HSE06 + spin-orbit coupling gives Cu2HgSiTe2S2 (C2) a largest principal value of the undoped σ/τ tensor at 600 K of 0.00031 ×10¹⁸ per Ω m s, a largest principal value of the undoped σ/τ tensor at 900 K of 0.014 ×10¹⁸ per Ω m s, an undoped electrical conductivity over relaxation time along the second principal axis at 600 K of 0.00027 ×10¹⁸ per Ω m s, an undoped electrical conductivity over relaxation time along the second principal axis at 900 K of 0.013 ×10¹⁸ per Ω m s, an undoped σ/τ along the least conducting axis at 600 K of 0.00017 ×10¹⁸ per Ω m s and an undoped σ/τ along the least conducting axis at 900 K of 0.0079 ×10¹⁸ per Ω m s.
DFT (r2SCAN) predicts that NiSi₃P₄ (No. 121) has a Frohlich constant for electrons of 0.146, a binding energy of the electron polaron of 5.5 meV, an electron polaron effective mass of 0.56 m_e, a hole Fröhlich coupling constant of 0.111, a hole-polaron binding energy Eb of 4.1 meV and a polaron effective mass mp* (holes) of 0.30 m_e.